{"compound": "trigonal MgI2(0001)/trigonal SnS2(0001) interface", "method": "r²SCAN+rVV10", "work of separation [J/m²]": 0.184, "shortest distance across [Å]": 3.77, "interface dipole [eV]": -0.0878}
{"compound": "tetragonal RuO2(110)/orthorhombic NiSb2(101) interface", "method": "r²SCAN+rVV10", "work of separation [J/m²]": 1.39, "shortest distance across [Å]": 1.95, "contact potential [eV]": 0.777}